First-principles data

Q: What does GGA-PBE give for a (010)-oriented SnSi3CGe3 surface (#8) (3.8 Å slab)?
A: The electron affinity is 4.18 eV.

Q: What does GGA-PBE give for a (100) thin film of TiO2 (titanium dioxide) (about 9 Å thick, with sulfur in place of the outermost oxygen)?
A: The electron affinity is 6.06 eV.

Q: What does vdW-DF-cx give for a (11-20)-oriented ZnBe3S2Te2 surface (#160) (9.6 Å slab)?
A: The electron affinity is 3.67 eV.

Task: estimate the GGA-PBEsol result for a (11-20)-oriented ordered Cd0.5Zn0.5S surface (#156) (5.9 Å slab).
Answer: electron affinity 3.85 eV